Calculated properties

When Ag1 Ni3 [Fm-3m] is calculated with GGA-PBEsol, the net magnetic moment μ is 0.40 μB/atom.
When Cl1 Hf2 P1 Si2 [P4mm] is calculated with PET-OMAD-S (machine-learned potential), the Voigt–Reuss–Hill shear modulus is 82.09 GPa, the E_Hill is 202.4 GPa, the elastic constant C11 is 213.4 GPa, the elastic constant C12 is 90.97 GPa, the elastic constant C13 is 78.12 GPa and the elastic constant C33 is 214.4 GPa.
When Ga2 In2 S1 Se3 [P3m1] (-1% biaxial strain parallel to (0001)) is calculated with SCAN, the electron band mass is 0.15 m_e.
We ran GGA-PBEsol on calcite-type iron borate (AFM, alternating (0001) planes) and found that its net magnetic moment μ is 0.00 μB/atom.
When Pd1 Pt1 Si2 [Cc] is calculated with GGA-PBE, the V/N is 15.4 Å3/atom.
We ran rev-vdW-DF2 on As1 B1 In1 N1 [P3m1] (pressure: 0.5 GPa) and found that its V/N is 14.7 Å3/atom.
When BST50 (BaSrTi2O6) [P4/mmm] (P4/mmm site ordering, fraction of unlike pairs = 33%) is calculated with GGA-PBEsol (remark: doubtful: the cells may differ in a second way, such as a distortion that only some of them made, so their differences needn't come from the stated change), the energy relative to the I4mm ordering is -5.566 meV per atom.
When B2 Ba2 Ni1 O6 [C2/m] is calculated with PBE+U, the net magnetic moment μ is 0.00 μB/atom.